First-principles data

HSE gives Sn<sub>2</sub>LaKO<sub>6</sub> [Imm2] (on the lattice of KLaTi2O6) a computed smallest valence-to-conduction band gap at the same k-point of 5.062 eV.
HSE predicts that Y<sub>5</sub>Si<sub>2</sub>O<sub>12</sub> [C2/m] has a volume of 12 Å^3/atom.
HSE gives InYCu [P6<sub>3</sub>/mmc] an E<sub>f</sub> of -0.5 eV atom⁻¹.
HSEsol+SOC gives purple plague (Al<sub>2</sub>Au) [Fm-3m] (-1.5% biaxial strain in the (111) plane) a softest optical mode frequency at q = 0 (negative if unstable) of 240.5 cm⁻¹.
r²SCAN gives Zr2AuZn [Cmmm] a density of states within about 0.2 eV of the Fermi energy of 0.801 states/eV per atom, an average Fermi velocity of 4.977 10⁵ m/s, a ħω_p (directional average) of 5.880 eV and an orientation-averaged ρλ product of 8.664 10⁻¹⁶ Ω m².
r²SCAN predicts that SnMg<sub>2</sub>SrSi [I4mm] has an E<sub>f</sub> of -0.4 eV atom⁻¹.
PET-OMat-S+D3(BJ) (machine-learned potential) predicts that Ga2AlP3 [I-4m2] (at 4.5 GPa) has a volume of 19 Å^3/atom.
AM05 predicts that TaLaCa<sub>2</sub>O<sub>6</sub> [C2/m] has an E<sub>f</sub> of -3.2 eV atom⁻¹.
r²SCAN gives Au<sub>2</sub>LaSrP<sub>2</sub> [P-3m1] a calculated density of 8.267 g/cm3, a mean distance to the closest neighbouring atom of 2.737 Å, a lattice parameter a of 4.295 Å, a lattice constant c of 8.580 Å and an average nearest-neighbor distance at the 3-coordinate Au site of 2.482 Å.
optB86b-vdW predicts that Zn<sub>2</sub>PtY<sub>3</sub> [P-3m1] (on the lattice of Sc3PtZn2) has a density of states within about 0.2 eV of the Fermi energy of 0.589 states/eV per atom.
GGA-PBEsol predicts that Mg<sub>2</sub>K<sub>2</sub>PAs [P4mm] (remark: without LO-TO splitting) has a top zone-centre optical mode of 322 cm⁻¹.
GGA-PBEsol predicts that GaPOS<sub>3</sub> [P1] (+2.4% uniaxial strain along [001]) has a softest optical mode frequency at q = 0 (negative if unstable) of 85.17 cm⁻¹, a one-third of the trace of the high-frequency dielectric tensor of 4.925 and a directionally averaged long-wavelength refractive index of 2.219.